First-principles data

crystal, space group, case, theory, net spin moment [μ_B/atom]
Gd1 Nb1 O4, "C2/c, no. 15", -1% [010] uniaxial strain, PBE0, 1.17
W2FePt9, P4/mmm, -, hybrid DFT (HSE06), 0.16